Simulation summary

crystal, space group, system, method, remark, EA [eV]
Sn2SrSe3, No. 26, "(1 1 0) slab, 11.3 Å thin film", PBEsol, -, 3.46
SnGe4Te5, No. 8, "(0 1 0) slab, 4.2 Å thin film", r2SCAN+rVV10, -, 3.98
Sb6Se4Te5, No. 12, "two-dimensional (2D) nanosheet, number of layers: 2", rVV10, -, 4.95
SbSe2, No. 12, "two-dimensional (2D) nanosheet, 1 layer thick", LDA, -, 4.06
ZnRbP, No. 194, "(11-20) slab, 8.1 Å thin film", optPBE-vdW, -, 2.49
yttrium zirconate, No. 12, "(0 1 0) slab, 14.1 Å thin film", HSE12, -, 1.46
PbSrSe2, No. 123, "(1 1 0) slab, 15.4 Å thin film", r2SCAN+SOC, -, 3.89
InTlSe, -, "(100)-cut slab, thickness ≈ 11 Å, indices referred to the ordered cell, Cs substituted for the outermost Tl", r2SCAN, -, 1.66
ZnCd4STe4, No. 160, "(11-20) slab, 6.6 Å thin film", vdW-DF2, -, 4.38
GaRbCs2F6, No. 225, "(1 1 0) slab, 12.9 Å thin film", r2SCAN+rVV10+SOC, -, 1.21
VCoNi2Si5, Imm2, "(100) surface, 3.8 Å film", r2SCAN, -, 4.53
AlScCl6, No. 146, "two-dimensional (2D) nanosheet, number of layers: 2", rev-vdW-DF2, -, 4.38
Bi2SSe2, No. 62, "(0 1 0) slab, 8.1 Å thin film", r2SCAN+D3(BJ)-ATM, -, 3.89
Ga5PAs2Sb2, No. 119, "(1 0 0) slab, 4.1 Å thin film", PBEsol, -, 4.05
Pd2Se3, -, two-dimensional (2D) nanosheet, HSE06, -, 4.16
BiCuSF2, No. 63, "(1 1 0) slab, 11.0 Å thin film", r2SCAN, -, 3.44
Al3GaAs2Sb2, No. 156, "(11-20) slab, 10.4 Å thin film", LDA, -, 4.05
GaO, Immm, "(010) surface, 9.9 Å film", PBEsol+D3, -, 3.38
ScAcTeO6, No. 149, "(11-20) slab, 8.0 Å thin film", r2SCAN, -, 4.09
CuAgF3, No. 62, "(1 0 0) slab, 5.5 Å thin film", HSE06, doubtful, 4.56
CaAuAs, P63mc, "(11-20) surface, 4.4 Å film", HSE06, -, 3.30
magnesium carbodiimide, -, "(11-20)-cut slab, roughly 8 Å in thickness, outermost Mg sites occupied by Cd", LDA, -, 2.80
LaLi2NaP2, No. 164, "(11-20) slab, 10.7 Å thin film", r2SCAN+SOC, -, 2.58
AgBS2, -, "(100)-cut slab, thickness ≈ 13 Å, indices referred to the ordered cell, Te substituted for the outermost S", SCAN+rVV10, -, 4.07